Q: What does r²SCAN on r²SCAN+rVV10 geometries give for intact adsorbed H2O on bare RuAl(110) (coverage 1.00 per nm²)?
A: The Φ (with adsorbate) is 4.17 eV.

Q: What does r²SCAN on r²SCAN+rVV10 geometries give for the adsorbed product of the step RuCp2 → Ru(C5H5)* + C5H5* on adsorbate-free Pt (111) facet (θ = 0.94 nm⁻²) (remark: the program warned about the relaxation's electronic state; the product may have lower forms)?
A: The Φ (with adsorbate) is 4.02 eV.

Task: estimate the r²SCAN on r²SCAN+rVV10 geometries result for intact adsorbed TiBr4 on adsorbate-free Ru (0001) facet (θ = 0.99 nm⁻²) (remark: partly dissociated, with a bond stretched by over 18%).
Answer: Φ (with adsorbate) 4.48 eV

Task: estimate the r²SCAN on r²SCAN+rVV10 geometries result for reacted Si2Cl6 (split into 2 × Cl2Si (on Rh) and 2 × Cl (on Rh)) on adsorbate-free Rh (111) facet (θ = 1.01 nm⁻²) (remark: other products may be lower).
Answer: Φ (with adsorbate) 5.25 eV

Q: What does r²SCAN on r²SCAN+rVV10 geometries give for intact adsorbed TaCl5 on pristine (010) facet of Pnma NiSi (smallest lattice constant b) (θ = 0.89 nm⁻²) (remark: the thin slab distorts; the surface is metastable, as it has a lower form; at best metastable, as a reacted form is lower)?
A: The Φ (with adsorbate) is 5.17 eV.

Task: estimate the r²SCAN on r²SCAN+rVV10 geometries result for reacted SiMe2(NMe2)2 (split into C5H15N2Si (on W) and CH3 (on W)) on adsorbate-free W (110) facet (θ = 0.88 nm⁻²) (remark: other products may be lower).
Answer: Φ (with adsorbate) 3.61 eV

Task: estimate the r²SCAN on r²SCAN+rVV10 geometries result for adsorbed atomic H on (111)-oriented TiN with O on every N site of the next growth layer and H attached to one of every three such O atoms (θ = 1.08 nm⁻²) (remark: an idealized termination; at best metastable, as a reacted form is lower).
Answer: Φ (with adsorbate) 2.96 eV

Q: What does r²SCAN on r²SCAN+rVV10 geometries give for intact adsorbed N2 on bare CoSi2(111), ending in a Si-Co-Si trilayer (coverage 0.91 per nm²)?
A: The Φ (with adsorbate) is 5.29 eV.

Task: estimate the r²SCAN on r²SCAN+rVV10 geometries result for intact adsorbed HNMe2 on Mo(110) with half a monolayer of O adsorbed at three-fold hollows in a (2×1) pattern (θ = 0.89 nm⁻²).
Answer: Φ (with adsorbate) 4.16 eV

Q: What does r²SCAN on r²SCAN+rVV10 geometries give for reacted SiCl4 (split into Cl2Si (on Co) and 2 × Cl (on Co)) on adsorbate-free Co (0001) facet (θ = 1.19 nm⁻²) (remark: other products may be lower)?
A: The Φ (with adsorbate) is 5.14 eV.

Q: What does r²SCAN on r²SCAN+rVV10 geometries give for reacted SF6 (split into F3S (on Ir) and 3 × F (on Ir)) on adsorbate-free Ir (111) facet (θ = 0.98 nm⁻²) (remark: other products may be lower)?
A: The Φ (with adsorbate) is 5.88 eV.

Q: What does r²SCAN on r²SCAN+rVV10 geometries give for adsorbed atomic H on bare C54-TiSi2(001) (coverage 0.64 per nm²) (remark: the thin slab distorts; the surface is metastable, as it has a lower form)?
A: The Φ (with adsorbate) is 3.79 eV.

Task: estimate the r²SCAN on r²SCAN+rVV10 geometries result for intact adsorbed SiH(NMe2)3 on adsorbate-free Cu (111) facet (θ = 1.14 nm⁻²).
Answer: Φ (with adsorbate) 3.52 eV

Q: What does r²SCAN on r²SCAN+rVV10 geometries give for intact adsorbed AlCl3 on adsorbate-free Al (111) facet (θ = 0.91 nm⁻²)?
A: The Φ (with adsorbate) is 4.86 eV.

Task: estimate the r²SCAN on r²SCAN+rVV10 geometries result for intact adsorbed TaF5 on bare NiAl(110) (coverage 1.08 per nm²).
Answer: Φ (with adsorbate) 5.49 eV